First-principles data

1. a-Si3N4 (4.3 F nm⁻², 4.3 NH nm⁻²), etch step (*N)3SiF + HF(g) + H2O(g) → (*N)2SiF2 + *NH + H2O(g) (HF breaking the Si-N back bond, with H2O as the proton's relay), Si site with initial bond lengths Si-F 1.58 Å and Si-N 1.73, 1.77, 1.80 Å, breaking the 1.77 Å bond, 1.16 nm² cell: r2SCAN+rVV10 (remark: its edge-sharing tetrahedra may be unusually reactive; one patch of a glass that a learned potential made; one site of one small amorphous model; the surface is metastable, as it has a lower form) computed gap of the thin slab with its surface states (after the step, with any gaseous product gone) 4.08 eV